Simulation summary

crystal, system, functional, remark, ¹¹⁵In nuclear quadrupole coupling constant (C_Q) [MHz]
low-density a-InGaZnO₄ (ρ = 4.75 g/cm³), "In atom (bonded to 5 O; 3.09 Å from the defect) at an O vacancy (charge 0; the missing O was bonded to 1 Ga and 2 Zn; nearest metals Ga at 1.5 Å, Zn at 1.7 Å, Zn at 2.8 Å, In at 3.1 Å and Ga at 3.6 Å)", LAK on r²SCAN geometries, "such values missed their lab check, which had only other elements; a learned potential made the glass", -120